C3H9In in P42/n, at 4.5 GPa | HSE06+D3(BJ) (remark: without LO-TO splitting) | highest Γ-point phonon frequency 3248 1/cm
CaZrTi2O7 (calcium zirconium titanium oxide) in C2, No. 5 | rigid-ion Morse (force field) (remark: doubtful: it relaxed to a cell whose proportions differ from the given one's by over 8%; without LO-TO splitting) | highest Γ-point phonon frequency 898 1/cm
Ta-Cu-Ni compound Ta12Cu3Ni in I4/mmm, No. 139 | MACE-MPA-0 (machine-learned potential) (remark: without LO-TO splitting) | highest Γ-point phonon frequency 187 1/cm
C12H20CoN2O12 in C2/m, No. 12, at 0.5 GPa | rVV10 (remark: without LO-TO splitting) | highest Γ-point phonon frequency 3356 1/cm